At the HSE06 + spin-orbit coupling level, the ZnO–CdZnO (12.5% Cd) heterointerface on Cd0.125Zn0.875O(0001) shows a conduction band step from ZnO to Cd0.125Zn0.875O of -0.286 eV, a calculated bandgap of ZnO of 2.479 eV and a calculated bandgap of Cd0.125Zn0.875O of 2.140 eV.
According to r²SCAN, PtSi on Si(110), with segregated Sn has an interfacial energy per unit area (γ_int) of 0.74 J/m2.
At the r²SCAN+rVV10 level, the Fm-3m NiSi2(110)/F-43m AlSb(110) interface shows a shortest interatomic distance across the interface of 2.44 Å and an interfacial dipole energy of 0.20 eV.
According to r²SCAN+rVV10, P63/mmc Nd(0001) on Fm-3m YH2(111) has an ideal work of separation (W_sep) of 1.79 J/m2, a shortest interatomic distance across the interface of 2.35 Å and a work function of Nd minus that of YH2 of 0.47 eV.